First-principles data

At the learned potential, on a structure that it relaxed and DFT didn't level, the (111) facet of η-phase (Nb3Ni2Si) shows an adsorption energy of OH predicted by a machine-learned interatomic potential on its own optimized structure, with no DFT optimization of -2.18 eV.